Simulation summary

| Formula | System | Functional | Remark | Thermochemical threshold at 0 K [eV] |
|---|---|---|---|---|
| gas-phase dissociative electron attachment e⁻ + InMe2(NCO) → InMe2 + NCO⁻ | - | B2GP-PLYP-D3(BJ)//ωB97X-D3(BJ) | not checked against measurements | 0.71 |
| the gas-phase dissociative electron attachment e⁻ + SnBrI → SnBr⁻ + I | - | r2SCAN-D4//ωB97X-D3(BJ) | not checked against measurements | 1.23 |
| the gas-phase dissociative ionization e⁻ + SiH3CH2SiH2Me → SiH2Me + CH2SiH3⁺ (rearranged) + 2 e⁻ | parent molecule: 1,3-disilabutane | ωB97M-V//ωB97X-D3(BJ) | not checked against measurements | 10.71 |
| electron-impact fragmentation of SbF2Cl gas into the cation SbF2⁺ and the atomic anion Cl⁻ | - | CCSD(T)//ωB97X-D3(BJ) | not checked against measurements | 8.69 |
| gas-phase dissociative electron attachment e⁻ + GaH2Et → GaHEt + H⁻ | - | ωB97M-V//ωB97X-D3(BJ) | not checked against measurements | 2.64 |
| dissociative electron attachment to gas-phase TaS2 yielding S⁻ and TaS | - | B2GP-PLYP-D3(BJ)//ωB97X-D3(BJ) | not checked against measurements; a ground state's spin is unsure | 3.39 |
| electron-impact fragmentation of BFCl2 gas into the cation BFCl⁺ and the atomic anion Cl⁻ | - | CCSD(T)//ωB97X-D3(BJ) | not checked against measurements | 9.47 |
| gas-phase dissociative electron attachment e⁻ + Sn(nBu)Cl3 → SnCl3⁻ + nBu | - | r2SCAN-D4//ωB97X-D3(BJ) | not checked against measurements | -1.44 |